compound	symmetry	functional	phonon frequency ω of the strongest Raman-active mode with ω > 50 cm⁻¹ [cm-1]	absolute Raman efficiency of the dominant line at wavenumbers greater than 50 cm⁻¹ [10⁻⁹ per cm and steradian]	total Raman scattering efficiency above 50 cm⁻¹ (excluding LO modes) [10⁻⁹ per cm and steradian]	area fraction of the strongest peak in the Raman spectrum [%]	maximum zone-center phonon frequency without the nonanalytic correction [cm-1]
BaPb3Dy2Ta2O12	P21	r2SCAN	59	110.5	1421.1	8	799